First-principles data

isolated slab with 6 metal-atom layers built from bulk antipolar Pbca ZrO2 in the (100) orientation, indexed on a 10.1 × 5.3 × 5.1 Å cell, with 2 × (O replaced by 2 F) on each face per 27 Å² cell by r2SCAN+rVV10 (remark: not checked against measurements) → mean cation–F bond length for 2-coordinate F at the surface 2.14 angstrom, avg. Bader charge of surface F (CN = 2) -0.75 e, mean cation–O bond length for 4-coordinate O at the surface 2.21 angstrom, avg. Bader charge of surface O (CN = 4) -1.33 e